Simulation summary

Formula & Space group & Theory & Density of states within about 0.2 eV of the Fermi level [states/eV per atom] \\
\hline
Ge$_2$BiSbTe$_6$ & No. 8 & rev-vdW-DF2 & 0.337 \\